First-principles data

Task: estimate the GGA-PBEsol result for a HfNiGe(110) slab in #216 (12.3 Å thick film).
Answer: EA 4.1 eV

Task: estimate the rev-vdW-DF2 result for a two-dimensional crystal of 1T-SnSSe (N = 2 layers) (remark: doubtful).
Answer: EA 5.8 eV